Simulation summary

formula; system; theory; remark; result
bare Cu(111); reaction SiMe2(nBu)(NMe2) → SiMe2(nBu)* + NMe2* (SiMe2(nBu)(NMe2) = butyl(dimethylamino)dimethylsilane), 1.48 nm² cell; r2SCAN+rVV10; -; "dTS(Si–N) of the bond cleaved in the reaction 2.47 Å; minimum possible magnitude of the transition state's imaginary frequency 196 1/cm"
Si(100)-2×1 surface with one NH2 and one H per dimer and all NH2 groups aligned on one side of the row; "reaction N-H* + Si2Cl6 → N-Si(SiCl3)Cl2* + HCl (first ligand exchange; SiCl3 = trichlorosilyl), lateral cell size 1.18 nm²"; r2SCAN+rVV10; -; "TS bond length of the new Si-N bond 1.80 Å; TS bond length of the scissile N-H bond 1.32 Å; TS bond length of the scissile Si-Cl bond 2.34 Å; lower bound on the imaginary barrier frequency ω‡ 1167 1/cm"
tungsten (110) surface with half a monolayer of oxygen adsorbed in three-fold hollows in a (2×1) pattern; reaction SiMe3(NMe2) → SiMe3* + NMe2* (dissociative adsorption), lateral cell area of 1.13 nm²; r2SCAN+rVV10; -; "d(Si–N) at the TS (bond cleaved) 2.21 Å; lower-bound estimate of the transition structure's imaginary frequency 70 1/cm"
bare Si-Co-Si-terminated CoSi2(111) surface; reaction SiMe3(NMe2) → SiMe3* + NMe2* (SiMe3(NMe2) = (dimethylamino)trimethylsilane), slab cell with a surface area of 1.10 nm²; r2SCAN+rVV10; -; "dTS(Si–N) of the bond cleaved in the reaction 2.38 Å; minimum possible magnitude of the transition state's imaginary frequency 149 1/cm"
(0001)-oriented 4H-SiC whose topmost Si atoms each carry one chemisorbed H; reaction Si-H* + SiMe3(NMe2) → Si-NMe2* + SiHMe3 (SiMe3(NMe2) = (dimethylamino)trimethylsilane), slab cell with a surface area of 0.98 nm²; r2SCAN+rVV10; on the hexagonally stacked one of this polytype's two terraces; "dTS(Si–N) of the bond formed in the reaction 2.03 Å; dTS(Si–H) of the bond formed in the reaction 1.82 Å; dTS(Si–H) of the bond cleaved in the reaction 2.03 Å; minimum possible magnitude of the transition state's imaginary frequency 187 1/cm"
α-cristobalite SiO2(101) with 4.9 single silanols per nm²; "etch step (*O)SiF3 + NH3(g) → *OH + SiF3(NH2)(g) (NH3 breaking the last Si-O back bond; once the site has reacted with 2 HF), 1.63 nm² cell"; r2SCAN+rVV10; -; "Si-N distance at the transition state (a bond that the reaction forms) 1.77 Å; O-H distance at the transition state (a bond that the reaction forms) 1.66 Å; scissile N–H bond length in the transition structure 1.07 Å; scissile Si–O bond length in the transition structure 2.77 Å"
bare TiN(100) slab; reaction SiMe2(NMe2)2 → SiMe2(NMe2)* + NMe2* (SiMe2(NMe2)2 = bis(dimethylamino)dimethylsilane), slab cell with a surface area of 1.16 nm²; r2SCAN+rVV10; -; "dTS(Si–N) of the bond cleaved in the reaction 2.28 Å; minimum possible magnitude of the transition state's imaginary frequency 89 1/cm; zero-point energy of the transition state less that of the separated reactants 0.08 eV"
adsorbate-free AlN(10-10); reaction SiMe3(NMe2) → SiMe3* + NMe2* (dissociative adsorption), lateral cell area of 0.93 nm²; r2SCAN+rVV10; -; "transition-state interatomic distance of the Si–N bond made in the reaction 2.41 Å; transition-state interatomic distance of the N–Al bond made in the reaction 1.95 Å; d(Si–N) at the TS (bond cleaved) 1.95 Å; lower-bound estimate of the transition structure's imaginary frequency 107 1/cm"